amorphous InGaZnO4 of low density (5.53 g/cm³), O atom (bonded to 2 In and 1 Zn; 3.07 Å from the defect) at an O vacancy (charge 0; the missing O was bonded to 3 In and 1 Ga; nearest metals In at 1.7 Å, Ga at 1.8 Å, In at 2.4 Å, In at 2.6 Å and Zn at 3.3 Å) / DFT-r2SCAN (remark: such values missed their lab check; a learned potential made the glass) / C_Q(¹⁷O): 4.45 MHz / asymmetry ηQ of the quadrupole coupling tensor: 0.39
amorphous mixed oxide of indium, gallium and zinc in the atomic proportions 1:1:4, O atom (bonded to 2 In and 2 Zn at 1.93 to 2.19 Å), undefected host, quenched structure no. 2 / HSE06 on r2SCAN geometries (remark: such values missed their lab check; a learned potential made the glass) / C_Q(¹⁷O): 3.25 MHz
amorphous mixed oxide of indium, gallium and zinc in the atomic proportions 5:1:3, O atom (of a hydroxyl; neighbours Zn at 1.96 Å (which has 4 O), In at 2.20 Å (6 O), In at 2.63 Å (6 O); H at 0.997 Å; 1.0 Å from the defect) at interstitial H (charge +1; as a hydroxyl; nearest metals Zn at 2.4 Å, In at 2.5 Å, In at 2.8 Å, In at 3.0 Å and In at 3.1 Å) / LAK on r2SCAN geometries (remark: such values missed their lab check; a learned potential made the glass; the sign means little, as η is near 1) / C_Q(¹⁷O): 4.83 MHz / asymmetry ηQ of the quadrupole coupling tensor: 0.90